Computed values

According to r2SCAN+rVV10, Ti₃Cr₂Si₂C₇ (R3m) has a DOS near EF (about ±0.4 eV) of 0.177 states/eV per atom, a spin polarization ratio near the Fermi energy of 28.81 % and a max. atomic spin moment ms of 1.948 μ_B.
According to HSE06 hybrid DFT, ordered Cs₀.₅K₀.₅HS (Pm) has a computed direct gap Eg,dir of 4.052 eV.